Simulation summary

Task: estimate the r2SCAN result for a free-standing 0.67 nm thick (010) film of NiSi (Pnma) (4 atomic layers, with 3.5 N atoms/nm² adsorbed in an ordered layer on the top face) (remark: not checked against measurements).
Answer: [E(slab + n N) − E(slab) − (n/2) E(N2)]/n without ZPE -1.18 eV

Task: estimate the RPBE on rescaled r2SCAN geometries result for a free-standing 3.07 nm thick (111) film of CoSi2 (Fm-3m) (30 atomic layers, both faces Si-terminated and cut 0.77 Å above the next Co layer, with 8.2 N atoms/nm² adsorbed in an ordered layer on the top face) (remark: not checked against measurements).
Answer: [E(slab + n N) − E(slab) − (n/2) E(N2)]/n without ZPE 1.50 eV